Calculations on substitutional gallium on the silicon site (Ga$_\text{Si}$) in TiPdSi (Pnma) (1 in 16) with PBEsol yield a computed E$_{LUMO}$ − E$_{HOMO}$ of 0.000 eV. Calculations on GdBiO4 (C2/c) with PBEsol yield a lattice parameter a of 7.236 Å, a cell parameter along the b axis of 11.14 Å and a unit cell dimension c of 5.260 Å. With SCAN+rVV10, we obtain for As substituting for O (next to 2 Ge and 1 Pd) in a sheet of Pd2GeO6 (1 in 30) (remark: doubtful: it includes the strain energy of another functional's geometry) a substitutional energy of 3.69 eV. Calculations on substitutional chlorine on the oxygen site (Cl$_\text{O}$) in Ca$_{3}$BSbO$_{3}$ (P6$_{3}$/mmc) (1 in 18) with PBEsol (remark: doubtful) yield a net spin magnetic moment per cell of 1 μ_B. With OFR2, we obtain for substitutional magnesium on the ruthenium site (Mg$_\text{Ru}$) in RuAl$_{2}$ (I4/mmm) (1 in 9) a computed E$_{LUMO}$ − E$_{HOMO}$ of 0.000 eV. With HSE06, we obtain for a neutral N-on-Al antisite (site 1 of 4) in GaAl4N5 (Cm) (50-atom cell, from the pure elements) a defect formation enthalpy ΔH$_{f}$ of 10.73 eV. Calculations on substitutional silicon on the palladium site (Si$_\text{Pd}$) (site 2 of 2) in D022 Pd$_{3}$In (1 in 24) with PBEsol (remark: doubtful) yield a substitutional energy of 0.17 eV. Calculations on a (110) thin film of Ru$_{2}$AuAl$_{3}$ (about 11 Å thick (on the ordered crystal's own axes), with Mg for the outermost Al) with HSE06 yield a computed energy gap of 0.00 eV. Calculations on BaV2CoO8 (P-3) with PBEsol (remark: doubtful) yield a G$_{H}$ of 33.53 GPa, an E$_{VRH}$ of 76.40 GPa, a C11 of 70.73 GPa, a C12 of -3.00 GPa, a C13 of 28.51 GPa and a C33 of 84.88 GPa. With rev-vdW-DF2, we obtain for the (110) facet of La$_{5}$As$_{4}$Bi (I4/mmm) (12.4 Å film) a work function φ of 3.81 eV. Calculations on substitutional iron on the gallium site (Fe$_\text{Ga}$) in Ni$_{2}$GaGeO$_{6}$ (R3) (1 in 4) with HSE06 (remark: doubtful: it includes the strain energy of another functional's geometry) yield a substitutional energy of 0.22 eV. Calculations on the (010) facet of Y$_{6}$RhZn$_{5}$ (Cmmm) (22.2 Å film) with HSE06 yield an electronic DOS in a window of about ±0.2 eV centered on the Fermi energy of 0.594 states/eV per atom. Calculations on substitutional silver on the copper site (Ag$_\text{Cu}$) in BaCuBi (P$\bar{6}$m2) (1 in 8) with PET-MAD-S 1.6 (machine-learned potential) yield a substitutional energy of -0.22 eV. Calculations on a neutral germanium vacancy (V$_\text{Ge}$) in SnGe$_{2}$SiO$_{8}$ (P2/m) (48-atom cell) with HSE06 yield a computed largest gap near E$_{F}$ of 1.769 eV, a computed E$_{LUMO}$ − E$_{HOMO}$ of 0.269 eV, a net spin magnetic moment per cell of 4 μ_B and a largest single-site spin moment (m$_{max}$) of 0.786 μ_B. Calculations on the (001) surface of Ti5Co6Ni (Immm) (11.8 Å film) with r2SCAN yield an electronic DOS in a window of about ±0.2 eV centered on the Fermi energy of 0.833 states/eV per atom. With LDA, we obtain for an isolated sheet of PbO (P6$_{3}$mc) (2 layers) (remark: doubtful) an E$_{vac}$ − E$_{VBM}$ of 4.67 eV. With mTASK, we obtain for the (001) facet of KAs (P2$_{1}$2$_{1}$2$_{1}$) (17.3 Å film) an E$_{vac}$ − E$_{VBM}$ of 1.25 eV. Calculations on the (010) facet of GaAl$_{4}$PAs$_{4}$ (Cm) (6.0 Å film) with GAM yield a conduction band minimum below the vacuum level of 4.60 eV. Calculations on Fe$_{3}$Co$_{2}$Pd (P4/mmm) with r2SCAN yield an electronic DOS in a window of about ±0.4 eV centered on the Fermi energy of 0.512 states/eV per atom, a near-E$_{F}$ spin polarization of -53.63 % and a largest single-site spin moment (m$_{max}$) of 3.105 μ_B. With r2SCAN, we obtain for the (10$\bar{1}$1) facet of VNi$_{6}$Ge$_{6}$ (P6/mmm) (7.5 Å film) an electronic DOS in a window of about ±0.2 eV centered on the Fermi energy of 0.574 states/eV per atom, a near-E$_{F}$ spin polarization of -0.10 % and a largest single-site spin moment (m$_{max}$) of 2.439 μ_B. With optB88-vdW, we obtain for a neutral Al-on-Sb antisite (site 4 of 6) in In6AlPSb6 (P1) (28-atom cell) a computed E$_{LUMO}$ − E$_{HOMO}$ of 0.000 eV. With OFR2, we obtain for Ta$_{2}$Ni$_{3}$ (P4/nmm) an electronic DOS in a window of about ±0.2 eV centered on the Fermi energy of 0.475 states/eV per atom. With HSE06, we obtain for the (100) facet of MnFeAl$_{2}$ (I$\bar{4}$m2) (5.4 Å film) a work function φ of 4.33 eV. Calculations on substitutional iridium on the platinum site (Ir$_\text{Pt}$) in WPt$_{2}$ (Immm) (1 in 18) with r2SCAN+SOC yield an electronic DOS in a window of about ±0.4 eV centered on the Fermi energy of 0.497 states/eV per atom. Calculations on substitutional chromium on the manganese site (Cr$_\text{Mn}$) in MnPtNi$_{2}$N (P4/mmm) (1 in 8) with HISS yield a largest single-site spin moment (m$_{max}$) of 3.782 μ_B. With HSE06, we obtain for substitutional indium on the aluminum site (In$_\text{Al}$) in Ca$_{2}$AlGeP (P$\bar{1}$) (1 in 6) a computed largest gap near E$_{F}$ of 0.494 eV and a computed E$_{LUMO}$ − E$_{HOMO}$ of 0.494 eV. Calculations on the (11$\bar{2}$0) facet of BaRh$_{2}$Zn (R3m) (6.6 Å film) with HISS+SOC yield an electronic DOS in a window of about ±0.2 eV centered on the Fermi energy of 0.366 states/eV per atom. Calculations on a neutral Ni-on-Ag antisite in Ni4AgAl5 (P4/mmm) (40-atom cell, from the pure elements) with MS0 (remark: doubtful: it includes the strain energy of another functional's geometry) yield a defect formation enthalpy ΔH$_{f}$ of -0.44 eV. With HSE06, we obtain for the (100) surface of In2Te (C2/m) (12.5 Å film) a work function φ of 3.98 eV. Calculations on a neutral fluorine vacancy (V$_\text{F}$) (site 1 of 3) in Na$_{3}$FeF$_{6}$ (P2$_{1}$/c) (40-atom cell) with HISS (remark: doubtful) yield a computed largest gap near E$_{F}$ of 1.613 eV. With rev-vdW-DF2, we obtain for AgGaP$_{2}$SeS$_{5}$ (P1) a computed energy gap of 0.81 eV. Calculations on the (11$\bar{2}$0) facet of ordered Hf$_{0.5}$Zr$_{0.5}$Cu$_{3}$ (R$\bar{3}$) (7.4 Å film) with r2SCAN+D3(BJ)-ATM yield a work function φ of 4.73 eV.